[r2SCAN] As4Mn3Rh in P2/m, no. 10, (21-1) surface plane: work function = 4.6 eV
[r2SCAN] S3Zr2 in C2/m, no. 12, (10-1) surface plane: work function = 4.0 eV
[r2SCAN] Ag2Au2In in C2/c, (11-3) surface: work function = 4.5 eV
[r2SCAN] Al2NbTi3 in P-3m1, no. 164, (10-12) surface plane: work function = 4.3 eV
[r2SCAN] orthorhombic TiNiSi in Pnma, (201) surface, no spin: work function = 4.2 eV
[r2SCAN] AlNi3Sc3 in Cmcm, no. 63, (114) surface plane, ISPIN = 1: work function = 3.8 eV
[r2SCAN] CoNiY in Imma, no. 74, (110) surface plane: work function = 3.2 eV
[r2SCAN] AlCo4Mn3 in I4/mmm, no. 139, (100) surface plane: work function = 4.5 eV
[r2SCAN] InSnZr in I41/amd, no. 141, (118) surface plane: work function = 4.0 eV
[r2SCAN] Ca2ZnSi in P21/m, (20-1) surface: work function = 2.8 eV
[r2SCAN] CoGa3 in P42/mnm, no. 136, (111) surface plane, ISPIN = 1: work function = 4.3 eV
[r2SCAN] In7La3Ni2 in Cmmm, no. 65, (151) surface plane, ISPIN = 1: work function = 3.6 eV
[r2SCAN] Ga4NiRu3 in Pmmm, no. 47, (111) surface plane, ISPIN = 1: work function = 4.7 eV
[r2SCAN] TaFeGe in Pnma, (210) surface: work function = 4.6 eV
[r2SCAN] trinickel boride in Pnma, no. 62, (111) surface plane, ISPIN = 1: work function = 4.7 eV
[r2SCAN] NbCuSi in P4/nmm, (111) surface: work function = 4.8 eV
[r2SCAN] LaSnBi in Cmcm, (131) surface: work function = 3.7 eV
[r2SCAN] FeGaMn in Pnma, no. 62, (210) surface plane: work function = 4.5 eV
[r2SCAN] ZrTiAs in I4/mmm, (001) surface: work function = 2.9 eV
[r2SCAN] La4OZn2 in I4/mmm, no. 139, (103) surface plane: work function = 2.5 eV
[r2SCAN] A15 Ti3Ir in Pm-3n, (111) surface: work function = 3.6 eV
[r2SCAN] BN2Ti4 in Cmcm, no. 63, (130) surface plane: work function = 3.8 eV
[r2SCAN] Fe3Al in Fm-3m, (110) surface: work function = 4.8 eV
[r2SCAN] FeRh3Al4 in P4/mmm, (110) surface: work function = 4.8 eV
[r2SCAN] PbRu4Sc5 in P4/mmm, no. 123, (001) surface plane: work function = 4.0 eV
[r2SCAN] FeGe in C2/m, (510) surface: work function = 4.4 eV
[r2SCAN] Mg3Ru2 in P4132, (310) surface: work function = 3.8 eV
[r2SCAN] Zr3ZnS in Cmcm, (130) surface: work function = 3.9 eV
[r2SCAN] NbSi in Cmcm, (111) surface: work function = 4.5 eV
[r2SCAN] P2TiW in P-3m1, no. 164, (10-12) surface plane: work function = 4.2 eV
[r2SCAN] GaNbZr in P63/mmc, no. 194, (11-20) surface plane: work function = 4.3 eV
[r2SCAN] O6SnV2 in P-31m, no. 162, (0001) surface plane: work function = 5.0 eV